Computed values

FeNbO4 (F222) by PBE+U -> magnetic moment 0.00 μB/atom
VSSe (P3m1, No. 156) by DFT-LDA -> magnetic moment 0.18 μB/atom
Al3CoNbTi (Amm2, No. 38) by r2SCAN meta-GGA -> magnetic moment 0.27 μB/atom
Cr2AlNbTe6 (R3) by LAK -> magnetic moment 0.38 μB/atom
Fe7Cr5Y (Imm2, No. 44), +2% biaxial strain in the (001) plane, other dimensions held by rSCAN (remark: doubtful) -> magnetic moment 0.75 μB/atom
NiCoFe2 (Fm-3m, No. 225), at 12 GPa by DFT (PBEsol) -> magnetic moment 1.92 μB/atom
Cu2NiCo (P3m1, No. 156) by DFT (PBEsol) -> magnetic moment 0.46 μB/atom
Co2RhO4 (Cm) by r2SCAN meta-GGA -> magnetic moment 0.85 μB/atom
SnNiMn5Ge (Amm2, No. 38), -1.5% uniaxial strain along [001] by DFT (PBE) -> magnetic moment 1.11 μB/atom
SnTiMn2O6 (R3, No. 146), on the lattice of Mn2ZrSnO6 by LDA+U -> magnetic moment 0.00 μB/atom
PbVCs2Cl6 (Fm-3m, No. 225), on the lattice of Cs2VPbBr6 by DFT (PBEsol) -> magnetic moment 0.30 μB/atom
VCaPbO4 (I4mm, No. 107) by DFT-LDA -> magnetic moment 0.12 μB/atom
AgGdRb2I6 (Fm-3m, No. 225) by PBE+U -> magnetic moment 0.70 μB/atom
Fe2PtNi (P2/m) by WC -> magnetic moment 1.63 μB/atom
FeNiB (Ima2) by SCAN -> magnetic moment 0.89 μB/atom
NiCoMn2 (P4/mmm, No. 123) by WC -> magnetic moment 2.19 μB/atom
ZrCu3O4 (P2/m), at 1.5 GPa by SCAN -> magnetic moment 0.13 μB/atom
PdCeHg (P-62m, No. 189) by r2SCAN meta-GGA (remark: doubtful) -> magnetic moment 0.33 μB/atom
PtCo2Nb (P4/mmm, No. 123), +2% uniaxial strain along [110] by DFT-LDA -> magnetic moment 0.14 μB/atom
MnCdC2O6 (R-3, No. 148) by r2SCAN meta-GGA -> magnetic moment 0.00 μB/atom
SnVS2Se2 (P3m1, No. 156), +0.8% biaxial strain in the (0001) plane by rev-vdW-DF2 -> magnetic moment 0.17 μB/atom
MnGaSe2I (P2/m), on the lattice of MnGaSe2Br by DFT (PBEsol) -> magnetic moment 0.85 μB/atom
NiCo2Fe (P4/mmm, No. 123) by DFT (PBEsol) -> magnetic moment 1.55 μB/atom
VBr3, 2D sheet, +1% biaxial strain in its plane by HSE06 hybrid DFT -> magnetic moment 0.50 μB/atom
NiCoF4 (Cmmm, No. 65), +1.2% shear strain between [001] and [010] by DFT (PBE) -> magnetic moment 0.17 μB/atom
La2FeAlO6 (I4/m) by DFT (PBE) (remark: doubtful: the run may have ended in a false, metastable or unconverged electronic or spin state) -> magnetic moment 0.26 μB/atom
MnTe (P63/mmc), +2% biaxial strain in the (0001) plane by r2SCAN meta-GGA -> magnetic moment 0.00 μB/atom
Al3TiO6 (R3, No. 146) by vdW-DF-cx -> magnetic moment 0.10 μB/atom
CoAg2Cu (Ama2), +1% uniaxial strain along [010] by DFT (PBE) -> magnetic moment 0.38 μB/atom
VHfS4 (Pc, No. 7) by HSEsol -> magnetic moment 0.17 μB/atom
NiCo3 (Pm-3m, No. 221) by DFT (PBEsol) -> magnetic moment 1.39 μB/atom
ZrHfCr2N4 (P2/m, No. 10), on the lattice of Cr2HfTiN4 by WC -> magnetic moment 0.50 μB/atom